Simulation summary

K2Rb2SeSO6 [P3m1] by HSE06 (remark: doubtful: it includes the strain energy of another functional's geometry) → alloy formation enthalpy from the P3m1 parent compounds K4SeSO6 and Rb4SeSO6 -3.461 meV/atom